D022 NbAl3 / GGA-PBEsol / enthalpy of formation: -0.43 eV per atom
Y2SnTe4 in P-1, P-1 order / WC (remark: doubtful: it includes the strain energy of another functional's geometry) / enthalpy of formation: -1.08 eV per atom
CoZr4N5 in I4/m / r2SCAN+rVV10 (remark: not the ground state) / enthalpy of formation: -1.66 eV per atom
NaCu3ZrSe2S2 in Cmm2 / r2SCAN+SOC / enthalpy of formation: -0.87 eV per atom
RhCu7 in P-6m2 / revTPSS (remark: doubtful: it includes the strain energy of another functional's geometry) / enthalpy of formation: 0.29 eV per atom
La4Pd3Rh in P-1, P1 site ordering, fraction of unlike pairs = 50% / r²SCAN / enthalpy of formation: -0.85 eV per atom
Pd3TeSe5 in R3 / r2SCAN+D3(BJ) / enthalpy of formation: -0.33 eV per atom
La2FeIr4Sn3 in P-4m2 / mBEEF (remark: doubtful: it includes the strain energy of another functional's geometry) / enthalpy of formation: -0.57 eV per atom
MnNi2Zn in R-3m / GGA-PBEsol (remark: not the ground state) / enthalpy of formation: -0.12 eV per atom
Ca2HfNb3Ir4 in C222 / HSE06 (remark: doubtful: it includes the strain energy of another functional's geometry) / enthalpy of formation: -0.65 eV per atom
SrZn5P4 in P-3m1 / GGA-PBEsol / enthalpy of formation: -0.37 eV per atom
LiAgScAlSe4 in Ama2 / PET-MAD-S 1.6 (machine-learned potential) / enthalpy of formation: -1.12 eV per atom
Mg3Sn3Se2Te4 in C2/m / SOGGA11 / enthalpy of formation: -0.73 eV per atom
Fe4MnPdPt4Ni2 in P4mm / PET-OMat-S (machine-learned potential) / enthalpy of formation: -0.16 eV per atom
MoIrAu in P21/m / LDA (remark: doubtful: it includes the strain energy of another functional's geometry) / enthalpy of formation: 0.01 eV per atom
SrCu2PF8 in P-1 / GGA-PBEsol / enthalpy of formation: -2.06 eV per atom
Co4CuAg in P4/mmm / PET-OMat-S (machine-learned potential) / enthalpy of formation: 0.20 eV per atom
Ag2ZnSnS4 in Aem2 / r²SCAN (remark: doubtful: it includes the strain energy of another functional's geometry) / enthalpy of formation: -0.49 eV per atom
BaCa3Pd6Cu2 in R3m / MACE-MPA-0 (machine-learned potential) / enthalpy of formation: -0.57 eV per atom
C6H4ClNO in P2_1 / r2SCAN+D3(BJ) / enthalpy of formation: -0.01 eV per atom
Co2NiPd in P4/nmm / GGA-PBEsol / enthalpy of formation: 0.05 eV per atom
BiSbS3 in C2/m / SCAN (remark: doubtful: it includes the strain energy of another functional's geometry) / enthalpy of formation: -0.26 eV per atom
CoPt3GeSi3 in Pm / r2SCAN+rVV10 (remark: doubtful: it includes the strain energy of another functional's geometry) / enthalpy of formation: -0.59 eV per atom
In2Fe2STe3 in P3m1 / r²SCAN (remark: doubtful: it includes the strain energy of another functional's geometry) / enthalpy of formation: -0.10 eV per atom